Simulation summary

At the DFT (r2SCAN) level, Ba4InBi in C2/c shows a formation energy from the elements of -0.68 eV/atom.
At the r²SCAN+rVV10 level, Ag2NCl3 in No. 12 shows a formation energy from the elements of -0.51 eV/atom.
According to DFT (r2SCAN), Sc2RuAuC in P4/mmm has a formation energy from the elements of -0.65 eV/atom.
At the r²SCAN+rVV10 level, RbHgSnTe3 in No. 63 shows a formation energy from the elements of -0.49 eV/atom.